Calculated properties

formula	symmetry	case	theory	result
AlB2-type tantalum diboride	P6/mmm	-	DFT (LDA)	lowest zone-center optical phonon frequency (negative if imaginary) 417.5 1/cm
monoclinic MoSeO4	P2/m	pressurized to 7.5 GPa	DFT-PBEsol	atomic volume 11 A^3/atom
orthorhombic ordered GaP0.25As0.75	Amm2	ε_biax = -3% in the (001) plane	DFT (r2SCAN)	lowest zone-center optical phonon frequency (negative if imaginary) 59.36 1/cm
cubic barium bismuthate	Pm-3m	-	DFT-PBE	N(E) within ~0.2 eV of EF 0.170 states/eV per atom